Computed values

Within r2SCAN, tetragonal Si2W (101) (I4/mmm) is found to have an E_surf of 2.27 J m-2.
AlO4Sb (I41md) (temperature: 300, mass of: Sb, mass: 180.9) was studied in Boltzmann equation in PET-MAD, on a structure that the potential relaxed and DFT didn't, with Sb's mass set to 180.9, where its coherence fraction κC/κL at 300 K (MLIP, BTE, one element's mass changed) equals 1.80 %, its relative contribution of four-phonon processes to the scattering of heat-carrying modes at 300 K, from the Boltzmann transport equation with a machine-learned potential and one element's atomic mass modified equals 1.8 %, its κ-weighted median phonon MFP at 300 K with mass substitution on one element (Boltzmann transport, ML force field) equals 99.3 nm, its phonon BTE thermal conductivity in the a direction at 300 K from an ML potential with a modified mass for one atomic species equals 23.29 W/m·K, its lattice thermal conductivity along the b axis at 300 K from the Boltzmann transport equation using a machine-learning potential with the atomic mass of one element changed equals 23.29 W/m·K and its lattice thermal conductivity along the c axis at 300 K (BTE, machine-learning potential) with the atomic mass of one element changed equals 30.98 W/m·K.